Formula & Symmetry & System & Functional & Remark & Result \\
\hline
Si3H8(ads) → SiH3SiH2SiH2(ads) + H(ads) on NbSi2(10-12) (Si termination, Br precoverage 6.5 nm⁻²) & - & periodic surface cell of 1.53 square nanometres & RPBE//rev-vdW-DF2 & not checked against measurements; the surface itself rearranges; an adsorbed state may be short-lived & reaction energy relative to isolated adsorbed species, without coadsorbate interactions 0.56 eV \\
α-cristobalite SiO2(101) with 4.9 single silanols per nm² & - & band of the Si-O stretch of O bonded to Al and Si (mixed with the Al-O stretch of O bonded to Al and Si; one mode per cell) at the reacting site after the step Al-O-H* + HfCl4 → Al-O-HfCl3* + HCl (earlier: AlMe3 monomer binds at O-H and loses Me as CH4, then H2O replaces the grafted group's Me with OH, releasing CH4 (twice)), 1.6 nm² cell & r²SCAN+rVV10 & the product may have lower forms & average length of the bonds undergoing the stretching vibration 1.588 Å; bond-projected interatomic force constant in Cartesian coordinates 32.2 eV/Å²; contrib. of named motion to band 71 % \\
Ru at the Σ13 (510)[001] symmetric tilt grain boundary in fcc Cu & - & substituting for Cu, 3.07 solute atoms per nm² & PBEsol + Landauer transport & the same calculation in r2SCAN missed its lab check on pure metals' clean boundaries; what a magnetic solute adds depends strongly on the functional; the functionals differ on the solute's moment; may not be converged; its magnetic state is unsure & spin-resolved specific resistance (spin up) 0.874 fΩ m²; AR_↓ 0.873 fΩ m² \\
reaction AlH(CH3)2* → Al(CH3)2* + H* on Al/Ni-terminated NiAl(110) precovered with 2.4 (Cp) per nm² & - & periodic surface cell of 1.64 square nanometres & harmonic transition-state theory on RPBE//rev-vdW-DF2 & the layer rearranges into a higher form than its reference, and a lower one may exist; the search may have missed a lower arrangement of the layer; any barrier to entering the layer is left out & log₁₀ of the reaction probability per gas-surface collision at 300 °C, without blocking by the layer -1.5 \\
hydroxyl-covered monoclinic HfO2(-111) with OH densities of 2.3 nm⁻² (terminal) and 2.3 nm⁻² (bridging) & - & C atom (bonded to 2 C and 2 Co) of intact adsorbed dicobalt hexacarbonyl tert-butylacetylene, at a coverage of 0.76/nm² & r²SCAN on r²SCAN+rVV10 geometries & less sure, as electrons probably drifted into a level that the hole pulls down & Q_Bader of C (final state, incl. core-hole charge) -1.19 e; increase in the adsorbate's Bader electron population with the core hole (an overestimate of the charge transfer) 0.11 \\
(-111)-oriented monoclinic ZrO2 after surface hydroxylation (4.5 × 10¹⁴ OH/cm² in bridging sites) & - & Cl atom (bonded to B; accepting an H bond from O) of intact adsorbed BCl3, at a coverage of 0.75/nm² & r²SCAN on r²SCAN+rVV10 geometries & a bond of the surface opens & ground-state Bader charge of Cl -0.71 e; Q_Bader of Cl (final state, incl. core-hole charge) 0.02 e; increase in the adsorbate's Bader electron population with the core hole (an overestimate of the charge transfer) 0.17 \\
solid Mn(hfac)2(C3H6O)2 (C3H6O has SMILES CC(C)=O) & - & molecular crystal, space group Cc, an ordered model of a disordered crystal & r²SCAN-D4//rev-vdW-DF2 & the same calculation in rev-vdW-DF2 missed its lab check on differences between like compounds & electronic energy change on sublimation (no vibrational terms) 151.2 kJ/mol; ΔH_sub(298 K) 145.3 kJ/mol; D4 London dispersion contribution to the sublimation energy (no vibrations) 79.2 kJ/mol \\
(SH + H)/Ge(100)-(2×1) with one pair on every dimer and all pairs oriented alike along the row & - & band of the S-H stretch of weakly hydrogen-bonded SH bonded to Ge (2 modes per cell) at the reacting site before the step S-H* + MoO2Cl2 → S-MoO2Cl* + HCl, slab model with a cell area of 1.3 nm² & DFT (PBEsol) & - & ω_harm (intensity-weighted mean) 2480 cm-1 \\
indium substituting for silicon with added hydrogen close to the interface between HfO2 and Si(001) & - & 3.0 Å into the silicon from its upper (001) interface with HfO2 (interface 1) & TASK & one site in one model; shallow levels aren't counted; its depth differs with its charge & q for all E_F within the Si band gap 1 e \\
Ni3Si & Pm-3m & Br trapped at a vacancy of Si & PBEsol on rescaled r²SCAN geometries & not checked against measurements; the small cell strains the interstitial, raising its energy & log₁₀(N_vac/N_host) for a trapped Br fraction of 0.5 at T = 100 °C -92.3; log₁₀(N_vac/N_host) for a trapped Br fraction of 0.5 at T = 400 °C -50.9; log₁₀(N_vac/N_host) for a trapped Br fraction of 0.5 at T = 800 °C -31.6 \\
dissociation of adsorbed Ta(CH3OH)(CH3O)3(NH) to adsorbed Ta(CH3O)3(NH) and CH3OH on N-terminated ε-TaN(10-11) & - & - & harmonic transition-state theory on optB88-vdW//rev-vdW-DF2 & the same calculation in rev-vdW-DF2 missed its lab check on barriers & 200 °C forward rate constant, log10(k/s⁻¹) 10.0; 300 °C forward rate constant, log10(k/s⁻¹) 10.6; 400 °C forward rate constant, log10(k/s⁻¹) 11.0; log10 of the reverse rate constant in s⁻¹ at 300 °C, per site at unit coverages 1.7 \\
zinc-blende indium antimonide & - & Co interstitial defect (Co_i) & hybrid DFT (HSE06) & a lower state may be missing; a further charge may be stable; this method missed its lab check & maximum stable charge state 1 e; lowest stable defect charge state 0.00 e \\
C on Si's site near the interface of SiO2 on 4H-SiC(11-20) & - & 0.6 Å into the amorphous SiO2 from interface 2, at a site bonded to 1 C + 3 O & TASK & one site in one model; involves a charge that breaks a bond of the interface's own; its depth differs with its charge; the same calculation in HSE06 missed its lab check & U_eff (q = -1) 0.36 eV \\
pristine (110) face of RuAl & - & ordered monolayer of the carboxylic acid C7HF5O2 (R-COOH → RCOO* + ½ H2, R = pentafluorophenyl), grafting density 3.19 molecules/nm², 2 per simulation cell & optB88-vdW on rev-vdW-DF2 geometries & this kind of calculation missed its lab check; r2SCAN+rVV10's magnetism here may be an artefact; such changes were mostly too negative; noisy by about 0.05 eV & ΔΦ 0.30 eV \\
As_Ga in the vicinity of the Al2O3/GaAs(001) (As-terminated) interface & - & 5.2 Å into GaAs from interface 2, lower As-terminated (001) GaAs against Al2O3, site bonded to 4 As & hybrid DFT (HSE06) & one site in one model; shallow levels aren't counted & most stable defect charge state with the Fermi energy at the valence-band maximum of GaAs 2 e; most stable defect charge when the Fermi energy is at the bottom of the GaAs conduction band 0.00 e \\
OsAl & Pm-3m, #221 & Os-site Ag (Ag_Os), rich limits from the elemental reference phases or the onset of spontaneous vacancy formation, neglecting secondary compound phases & PBEsol on r²SCAN geometries & not checked against measurements & Ag impurity formation energy in the Os-rich limit, referenced to bulk Ag 0.36 eV; Ag impurity formation energy in the Al-rich limit, referenced to bulk Ag -0.35 eV \\
HBr/SrO-terminated tetragonal SrTiO3(001) (clean) & - & coverage 0.83 per nm², reacted: split into Br (on Sr) and H (on O), 1 Br-H bond opened & r²SCAN+rVV10 & not checked against measurements; the real surface's reconstruction is left out; other products may be lower & adsorption energy of the reacted state relative to the gas-phase molecule (negative if exothermic) -2.87 eV \\
4H-silicon carbide & - & defect pair of a Si monovacancy and a C-on-Si antisite defect (V_Si–C_Si), at the h site of Si and the k site of Si, spin moment 3 μB in charge state -1 and 2 μB in charge state -2 & DFT (r2SCAN) & the spin is unsure; this method missed its lab check & trap level E_t − E_v (-1/-2) 2.00 eV; trap depth E_c − E_t (-1/-2) 0.60 eV \\
transfer of the cyclo-CCHCHCHCHCH ligand from the Ru adatom of Ru(cyclo-CCHCHCHCHCH)* to the Ru(10-11) surface & - & - & harmonic transition-state theory on optB88-vdW//rev-vdW-DF2 & the same calculation in rev-vdW-DF2 missed its lab check on barriers; an adsorbate's ring lies on the surface, and has nearly left its metal & 200 °C forward rate constant, log10(k/s⁻¹) 8.2; 300 °C forward rate constant, log10(k/s⁻¹) 9.1; 400 °C forward rate constant, log10(k/s⁻¹) 9.7 \\
hydroxyl-terminated beta-Ga2O3 (010) surface carrying 5.8 OH/nm² at terminal sites and 5.8 OH/nm² at bridging sites & - & C atom (in C2F3O2; bonded to 3 F and C) of the adsorbed product of the step OH* + CF3COOH → O2CCF3* + H2O, at a coverage of 0.73/nm² & PBEsol ΔSCF on r²SCAN+rVV10 geometries & not checked against measurements; the product may have lower forms & C 1s XPS chemical shift referenced to the C atom bonded to C and 3 F in the free CF3COOH molecule -1.46 eV \\
bare Ti(0001) & - & ordered monolayer of the amine C18H39N (R-NH2 → RNH2*, R = octadecyl), 3.85 molecules per nm², 2 per cell & BEEF-vdW on rev-vdW-DF2 geometries & this kind of calculation missed its lab check; r2SCAN+rVV10's magnetism here may be an artefact; such changes were mostly too negative; without spin, though the layer may be magnetic & ΔΦ -2.38 eV \\
otherwise H-terminated Si(110) & - & band of the symmetric C-H stretch of CH3 bonded to Si (mixed with the symmetric C-H stretch of CH3 bonded to Ga; one mode per cell) at the reacting site after the step Ga(CH3)3(g) → Ga(CH3)2* + CH3* (at two bonded surface atoms (bare Si and bare Si)), slab model with a cell area of 1.3 nm² & r²SCAN+rVV10 & not checked against measurements; the product may have lower forms & IR intensity per cell with the field normal to the surface 7.6 km/mol \\
AlH2(acac) on Co(0001) & - & acac: acetylacetonate & rev-vdW-DF2 & this method missed its lab check on binding energies; some starts fell apart, so it may be short-lived & harmonic Gibbs free energy of adsorption at 10 Pa and 200 °C -0.48 eV; harmonic Gibbs free energy of adsorption at 10 Pa and 300 °C -0.17 eV; harmonic Gibbs free energy of adsorption at 10 Pa and 400 °C 0.14 eV \\
lone Ru adatom at a step of Au(100) whose edge runs along a close-packed row & - & - & transition-state theory on RPBE with r²SCAN+rVV10's prefactor & the same calculation in r2SCAN+rVV10 missed its lab check on barriers; the adatom is metastable, as it's lower once it enters or rearranges the surface; the prefactor is assumed, and may be tenfold off; only a scale, as the barrier is under 3 kT & per-path rate constant for interlayer exchange down the step at 100 °C 3.4e+11 s⁻¹; per-path rate constant for interlayer exchange down the step at 250 °C 6.9e+11 s⁻¹; per-path rate constant for interlayer exchange down the step at 400 °C 1e+12 s⁻¹ \\
an O vacancy with added H and F near the interface of amorphous HfO2 on amorphous SiO2 & - & 1.2 Å into the amorphous HfO2 from interface 1 & TASK & one site in one model; shallow levels aren't counted & thermodynamically stable charge state with E_F at the valence band maximum of amorphous HfO2 2 e; charge state of lowest formation energy at the conduction band minimum of amorphous HfO2 0.00 e \\
aqueous oxidation of the Si-Si bond of SiF3-SiH2PH2 (a cluster model of phosphorus-doped silicon) by H2O2 & - & 3 more waters included explicitly, 1 mol dm⁻³ etchant, oxidation proceeds stepwise & PBE0-D3(BJ)/SMD//B3LYP-D4 & this method missed its lab check & Gibbs free energy of the reactant complex relative to the separated reactants at 25 °C 27.7 kJ/mol; Gibbs free energy change at 25 °C from the separated reactants to transition state 1 (Si-O bond-forming step) 37.6 kJ/mol; free energy of intermediate 1 (adduct) at 25 °C with respect to the separated reactants 32.4 kJ/mol; free energy of intermediate 2 (an adduct) with respect to the isolated reactants at 25 °C 29.9 kJ/mol; free energy of transition state 3 relative to the isolated reactants, Si-O bond forming while the Si-Si and O-O bonds break with H transfer, 25 °C 41.9 kJ/mol; product-complex free energy at 25 °C, referenced to the free reactants -503.3 kJ/mol \\
amorphous gallium zinc oxide with an atomic Ga:Zn ratio of 2:1 & - & O atom (bonded to 2 Ga and 1 Zn; 3.17 Å from the defect) at an O vacancy (charge 0; the missing O was bonded to 2 Ga and 1 Zn; nearest metals Zn at 1.5 Å, Ga at 1.6 Å, Ga at 1.8 Å, Ga at 3.1 Å and Ga at 3.3 Å) & LAK on r²SCAN geometries & such values missed their lab check; a learned potential made the glass & C_Q(¹⁷O) 4.77 MHz \\
reactant complex of the gas-phase abstraction Ir(Me-amd)(CO)2 + NH2 → Ir(CH3NC(CH2)NCH3)(CO)2 + NH3 & - & doublet; Me-amd: N,N'-dimethylacetamidinate & ωB97X-D3(BJ) & - & S − S(separated reactants) at 298 K and 1 bar -119.1 J/(mol K); Hirshfeld partial charge summed over the first reactant's atoms 0.01 e; integrated spin density on the atoms of reactant 1 0.01 \\
CuAu-I ordered InGaAs2 & P-4m2 & vacancy of In next to interstitial H, In and Ga in alternate (001) planes (the real alloy is mostly random), charge -2, Cs symmetry, local vibrational mode: the highest of 3, mainly a stretch of As-H & RPBE at r²SCAN's lattice & - & harmonic vibrational frequency (64-site supercell, single k-point) 2088 cm-1 \\
single Ti_Si substitution in the top atomic plane of the Si-terminated (021) surface of C49-TiSi2 & - & a<c<b cell choice & RPBE on rescaled rev-vdW-DF2 geometries & the same calculation in rev-vdW-DF2 missed its lab check on pure metals; the real surface would probably be partly covered by its own adatoms; metastable, as the impurity lies lower away from the site & E_sub (Ti replacing Si, solid Ti and Si as references) 0.74 eV; solute segregation energy (zero at the corresponding site 5.4 Å deep, negative where this site is more stable) 0.15 eV \\
Cu3Au(111) & Pm-3m, #221 & L1₂ structure, 17.2-Å-thick slab relaxed in the 1×1 cell, cleavage between layers separated by 2.16 Å, mixed Cu/Au outer layers on both sides, the Au atom lying 2.23 Å below the outermost atom & DFT (r2SCAN) & - & out-of-plane displacement Δz from the bulk site (positive outward) -0.03 Å; in-plane displacement from the bulk position 0.00 Å; partial charge from Bader analysis -0.55 e; shortest Au-Cu interatomic distance 2.623 Å \\
one additional N atom incorporated in an amorphous TaC matrix & - & averaged over structural models & DFT (r2SCAN) & not checked against measurements; the glass itself settled at a site, which makes this unsure; a cell of the glass isn't fully settled; a most stable site has a host atom moved to another place, and a lower one may have been missed; a site's energy may be too low, if the glass itself settled; a learned potential made the glass & zero-point correction to the solution energy at the most stable site from N2 gas 0.02 eV \\